| formula | space group | theory | result | lab value |
|---|---|---|---|---|
| Mn$_5$Co$_3$ | No. 65 | r2SCAN meta-GGA | ε$_1$ at 633 nm 0.62; imaginary permittivity ε″ at 633 nm 23 | - |
| SrIrCu | No. 74 | r2SCAN meta-GGA | C44 53.4 GPa; C55 45.5 GPa; C66 34.3 GPa | - |
| Fe$_3$O$_4$ | No. 10 | r2SCAN+U | n-type DOS effective mass 3.5 m_e; N$_C$ (300 K) 1.7e+20 cm^-3; energy offset of the next same-spin conduction band 0.00 eV; energy of the opposite-spin conduction band minimum above the CBM 0.58 eV; hole mass 3.3 m_e; hole density-of-states effective mass 2.4 m_e | - |
| Na$_3$LiPu$_3$S$_8$ | No. 166 | r2SCAN meta-GGA | ΔE$_f$ -1.65 eV per atom | - |
| Sc$_6$CoAl$_3$ | No. 11 | r2SCAN meta-GGA | resistivity–mean free path product along the worst axis 53.6 ×10⁻¹⁶ Ω m²; current spin polarisation P -29 % | - |
| CdSO4 | #63 | r2SCAN meta-GGA | shear modulus of elasticity 29.3 GPa; Young's modulus (Y) 76.0 GPa; Poisson's ratio σ 0.30; density ρ 4.39 g/cm³; bulk modulus under hydrostatic loading 57.6 GPa; universal anisotropy 0.78 | CdSO4 (orthorhombic, Pmn21): density = 4.691 g/cm³ |
| Na$_2$HfTe$_3$O$_{12}$ | No. 166 | r2SCAN meta-GGA | mean atoms-in-molecules (AIM) charge on Na 0.93 e; mean atoms-in-molecules (AIM) charge on Hf 2.78 e; mean atoms-in-molecules (AIM) charge on Te 3.52 e; mean atoms-in-molecules (AIM) charge on O -1.27 e | - |
| Ca$_2$PdPt$_3$As$_4$ | No. 115 | r2SCAN meta-GGA | imaginary dielectric function ε$_2$ (interband only) at 3 eV 8.4; imaginary dielectric function ε$_2$ (interband only) at 5 eV 6.7 | - |
| ZrCuGa | No. 194 | r2SCAN meta-GGA | ΔE$_f$ -0.49 eV per atom | - |
| CsTl2NbF8 | P2/m | HSE06 hybrid DFT | computed electronic band gap 3.76 eV | - |
| Ba$_6$BiSe$_4$ | No. 63 | r2SCAN+rVV10 | Pugh's ratio B/G 1.83; speed of sound (longitudinal) 3.30 km/s; speed of sound (transverse waves) 1.85 km/s; average sound velocity 2.06 km/s; Θ$_D$ 180 K; minimum lattice thermal conductivity κ$_{min}$ 0.34 W m⁻¹ K⁻¹ | - |
| Ca12Au6Al | Im-3 | r2SCAN meta-GGA | gold 5d occupation number per atom 9.8; barycentre of the filled part of the Au 5d band referenced to the Fermi energy -4.82 eV; aluminum 3p occupation number per atom 3.7; barycentre of the filled part of the Al 3p band referenced to the Fermi energy -0.99 eV | - |